With r²SCAN+rVV10, we obtain for the reaction Si-H + CH3OH → Si-OCH3 + H2 of one molecule with one Si-H bond in amorphous SiN:H containing 20 at.% hydrogen (modeled as Si₄₄N₆₂H₂₆) (at one 1.47 Å bond picked as typical, with the attacked Si bonded to H at 1.47, N at 1.69, N at 1.70 and N at 1.71 Å, and the leaving H to 1 Si, with the molecule beside it, before it reacts) (remark: the glass is a bond-switching model) a distance from the attacked Si to the leaving H of 1.47 Å, a distance from the attacked Si to the molecule's O of 5.22 Å, a distance from the molecule's O to the transferred H of 0.98 Å and a distance from the leaving H to the transferred H of 4.92 Å.
Calculations on the reaction Si-H + H2O → Si-OH + H2 of one molecule with one Si-H bond in amorphous hydrogenated silicon carbonitride (a-SiCN:H) containing 39 at.% hydrogen (Si₃₆N₂₂C₂₈H₅₄ model) (at one 1.49 Å bond picked for a low transition state, with the attacked Si bonded to 1 H, 2 N and 1 C, and the leaving H to 1 Si, with the molecule beside it, before it reacts) with r²SCAN+rVV10 (remark: the glass is a bond-switching model) yield a distance from the attacked Si to the leaving H of 1.49 Å, a distance from the attacked Si to the molecule's O of 4.34 Å, a distance from the molecule's O to the transferred H of 0.97 Å and a distance from the leaving H to the transferred H of 3.92 Å.